Simulation summary

| Compound | System | Theory | Remark | Isotropic HFCC of titanium-47 [MHz] |
|---|---|---|---|---|
| ferroelectric orthorhombic HfO₂ | Ti-Y pair (Ti_Hf–Y_Hf), charge 0, spin 1/2, about C1 symmetry, nucleus: Ti with 7 O at 1.88 to 2.29 Å, part of the defect, 2.15 Å from the atom with the most spin | r2SCAN on HSE06 geometries | transition-metal guests' couplings missed their lab check; a lower, rearranged state exists; much of the isotropic part may be the PAW potential's error; the electron may be partly the host's own; the orbital term is left out, and may be large; in a test radical the isotropic part was over 25% off the all-electron value | 5.54 |